| crystal | symmetry | system | measured | theory | remark | result |
|---|---|---|---|---|---|---|
| PtNi3 | C2/m | - | - | LDA | - | electronic density of states near the Fermi level (within about 0.2 eV) 1.702 states/eV per atom; spin polarization near the Fermi level -70.41 %; highest spin moment of any atom 0.682 μ_B |
| TiO2-II | Pbcn | (010) surface, 8.4 Å film | TiO2 (phase not stated): ionisation energy = 7.3 eV | r2SCAN | - | VBM depth below vacuum 7.5 eV |
| L21 FeCo2In | - | (110) surface plane, film thickness 8.3 Å | - | RPBE | doubtful: it includes the strain energy of another functional's geometry | surface energy γ 1.2 J m-2 |
| Nb2WRuN3 | Imm2 | (100) surface, 4.2 Å film | - | PET-MAD-S 1.6 (machine-learned potential) | - | surface energy γ 1.6 J m-2 |